HSE06 run on Li2ZnTiO4 in I-42m finished: calculated least direct gap = 6.18 eV, density = 3.58 g/cm³, energy above competing phases = 33 meV/atom
r²SCAN run on Ti6Nb2Se in P-62m finished: density = 5.91 g/cm³, energy above competing phases = 152 meV/atom, cohesive energy = 4.99 eV/atom, states at Fermi level = 1.04 per eV per atom
r²SCAN run on Nb₄O₅ in I4/mmm, No. 139 finished: density = 6.25 g/cm³, energy above competing phases = 479 meV/atom, cohesive energy = 6.38 eV/atom, states at Fermi level = 1.26 per eV per atom
r²SCAN run on Pt₄Ir₂HfEu in I4/mmm, No. 139 finished: net magnetic moment = 0.0 μB per atom
r2SCAN+rVV10 run on PtHg₂Se₂ in Pbam, No. 55 finished: density = 11.14 g/cm³, energy above competing phases = 164 meV/atom, cohesive energy = 2.75 eV/atom, states at Fermi level = 0.31 per eV per atom
r²SCAN run on BeB₂ON₂ in Cmc2₁, No. 36 finished: net magnetic moment = 0.0 μB per atom
r²SCAN run on NbTaRb₂O₆ in P4mm, No. 99 finished: density = 5.54 g/cm³, energy above competing phases = 23 meV/atom, cohesive energy = 6.06 eV/atom
PBE run on ScMnSi in P-62m finished: density = 4.53 g/cm³, energy above competing phases = 9 meV/atom, cohesive energy = 4.81 eV/atom, states at Fermi level = 0.53 per eV per atom [measured: density 4.44 g/cm³ (Fe2P type, X-ray density, X-ray diffraction)]
HSE06 run on K3Lu5O9 in P-31m finished: calculated band gap = 5.5 eV
r²SCAN run on K₂C₂ (dipotassium acetylide) in I4₁/acd, No. 142 finished: electronic permittivity by r2SCAN = 2.36
r2SCAN+U run on double perovskite strontium iron rhenium oxide in Fm-3m, No. 225 finished: formation energy = -2.5 eV per atom
HSE06 run on PdK₂Br₂Cl₂ in C2, No. 5 finished: calculated least direct gap = 3.03 eV